Calculated properties

Calculations on the reaction [C6H6N]* + Mo(MeCp)(CO)2(NO) → [C6H6N]Mo(MeCp)(CO)(NO)* + CO (Mo(MeCp)(CO)2(NO) = dicarbonyl(methylcyclopentadienyl)(nitrosyl)molybdenum) at a full inhibitor layer of aniline (bound by aniline → C6H6N* + ½ H2; 4.5 per nm²), less one molecule per cell, on clean TiN(100) (1.78 nm² cell) with r²SCAN+rVV10 (remark: not checked against measurements; from a constrained structure, not a true saddle) yield a transition-state level, with the zero of energy at the separated reactants of 0.80 eV.